ordered Sn₀.₂₅Ge₀.₇₅Se₀.₇₅Te₀.₂₅ in Pm
functional: r²SCAN+rVV10
lattice parameter along the a axis: 4.726 Å
length of lattice vector b: 3.949 Å
unit-cell edge length c: 11.12 Å
mass per unit volume: 5.611 g/cm3
mean nearest-neighbour distance: 2.620 Å
angle β between the conventional lattice vectors a and c: 90.53 degrees

Mg₂NiO₄ in Imma
functional: r²SCAN
lattice parameter along the a axis: 5.785 Å
length of lattice vector b: 5.797 Å
unit-cell edge length c: 8.356 Å
mass per unit volume: 4.060 g/cm3
mean nearest-neighbour distance: 1.905 Å

ordered FeS₀.₂₅Te₀.₇₅ in P4mm, +3% biaxial strain in the (001) plane
functional: rev-vdW-DF2
lattice parameter along the a axis: 3.743 Å
unit-cell edge length c: 11.89 Å
mass per unit volume: 6.364 g/cm3
mean nearest-neighbour distance: 2.410 Å
smallest first-neighbour distance of tellurium: 2.484 Å
longest Te bond length in the first coordination shell: 2.581 Å

ordered In₀.₅Ga₀.₃₇₅Al₀.₁₂₅As in P-4m2
functional: HSE
lattice parameter along the a axis: 4.162 Å
unit-cell edge length c: 23.66 Å
mass per unit volume: 5.245 g/cm3
mean nearest-neighbour distance: 2.521 Å
smallest first-neighbour distance of indium: 2.620 Å
longest In bond length in the first coordination shell: 2.623 Å

Hf₂CN in C2/m, at 1.5 GPa
functional: r²SCAN
lattice parameter along the a axis: 10.71 Å
length of lattice vector b: 3.230 Å
unit-cell edge length c: 5.591 Å
mass per unit volume: 13.36 g/cm3
mean nearest-neighbour distance: 2.267 Å
smallest first-neighbour distance of carbon: 2.260 Å

ScAg₂O₄ in I4₁/a, +0.75% uniaxial strain along [001]
functional: r²SCAN
lattice parameter along the a axis: 5.731 Å
unit-cell edge length c: 9.886 Å
mass per unit volume: 6.642 g/cm3
mean nearest-neighbour distance: 2.084 Å
smallest first-neighbour distance of oxygen: 2.063 Å
longest O bond length in the first coordination shell: 2.351 Å

Ta₃MoN₂ in P3m1, -1.5% biaxial strain in the (0001) plane
functional: r²SCAN
lattice parameter along the a axis: 3.022 Å
unit-cell edge length c: 9.821 Å
mass per unit volume: 14.25 g/cm3
mean nearest-neighbour distance: 2.154 Å
smallest first-neighbour distance of molybdenum: 2.138 Å
longest Mo bond length in the first coordination shell: 2.138 Å

Ta₂WN₃ in P3, -1.5% biaxial strain in the (0001) plane
functional: r²SCAN
lattice parameter along the a axis: 5.110 Å
unit-cell edge length c: 5.854 Å
mass per unit volume: 14.74 g/cm3
mean nearest-neighbour distance: 2.047 Å
smallest first-neighbour distance of nitrogen: 1.982 Å
longest N bond length in the first coordination shell: 2.166 Å